First-principles data

## TaIr3O8 in Cmmm
DFT-r2SCAN results
remark: doubtful: it includes the strain energy of another functional's geometry
formation energy: -1.50 eV/atom